{"formula": "a C vacancy near the interface of SiO2 on the polar faces of 4H-SiC", "case": "0.6 Å into the 4H-SiC from interface 2, the C face, (000-1), of 4H-SiC against SiO2, at a site bonded to 4 Si", "xc": "TASK", "remark": "one site in one model; shallow levels aren't counted; the defect moves or rebonds away from this site", "most stable defect charge state at the valence-band edge of 4H-SiC [e]": 2, "stable charge state at the CBM of 4H-SiC [e]": -2}